| crystal | space group | method | calculated G₀W₀ quasiparticle band gap [eV] |
|---|---|---|---|
| AlV(P2O7)2 | P-1 | G0W0 from r2SCAN | 3.60 |